Task: estimate the RPBE ΔSCF on r2SCAN+rVV10 geometries result for a C atom (bonded to H, O and 2 C) of intact adsorbed iPrOH on bare NiAl(110) (coverage 1.08 per nm²) (remark: not checked against measurements; the hole is probably overscreened in this small cell).
Answer: core-level C 1s binding-energy shift (relative to C bonded to H, O and 2 C in gaseous iPrOH, after adding the adsorbate-free surface's work function) -0.69 eV

Q: What does r2SCAN ΔSCF on HSE06 geometries give for a C atom (bonded to 3 Si at 1.78 to 1.79 Å; 3.1 Å from the defect's centre; 0.8 Å into the 4H-SiC from the interface at the C face (000-1) of 4H-SiC) at a C dangling bond (backed by three Si) with added F (charge -2; 0.1 Å into the 4H-SiC from the interface at the C face (000-1) of 4H-SiC) in a stack of SiO2/4H-SiC (polar faces, model 3) (remark: atoms' shifts narrowly missed their lab check; one small model of the interface)?
A: The core-level C 1s binding-energy shift (relative to the same atom without the defect) is -4.20 eV.

Task: estimate the HSE06 ΔSCF on r2SCAN+rVV10 geometries result for a C atom (in C5H7O2; bonded to 3 H and C; one of 2 alike) of reacted acetylacetone (enol) (split into C5H7O2 (on Hf) and H (on O)) on (001)-oriented monoclinic HfO2 after surface hydroxylation (7.6 × 10¹⁴ OH/cm² in bridging sites) (coverage 0.95 per nm²) (remark: not checked against measurements; other products may be lower).
Answer: core-level C 1s binding-energy shift (relative to C bonded to 3 H and C in gaseous Hacac, 1.50 Å from its heavy neighbour) -1.01 eV

Task: estimate the RPBE ΔSCF on r2SCAN+rVV10 geometries result for a C atom (bonded to 3 H and Al, and to Ti of the surface) of intact adsorbed AlMe2Cl on clean TiN(100) slab (coverage 0.86 per nm²) (remark: not checked against measurements).
Answer: core-level C 1s binding-energy shift (relative to C bonded to 3 H and Al in gaseous AlMe2Cl, after adding the adsorbate-free surface's work function) -2.82 eV